First-principles data

Br₃RhTe₆ [R3̄c] / HSE06+D3(BJ) / theoretical largest E_g near the Fermi energy 1.703 eV / theoretical energy gap between occupied and unoccupied states 1.703 eV
Mg2TiO4 [P4122], Zr substituting for Ti, 1 in 4 / HSE06 / theoretical largest E_g near the Fermi energy 5.259 eV / theoretical energy gap between occupied and unoccupied states 5.259 eV
ordered ZnS₀.₂₅Se₀.₇₅ [P3m1] / r2SCAN / theoretical largest E_g near the Fermi energy 1.964 eV / theoretical energy gap between occupied and unoccupied states 1.964 eV
Mg₂O₃Zn [P4/mmm], Bi at the Zn position (Bi_{Zn}), 1 of 8 replaced / TASK / theoretical largest E_g near the Fermi energy 2.653 eV / theoretical energy gap between occupied and unoccupied states 0.000 eV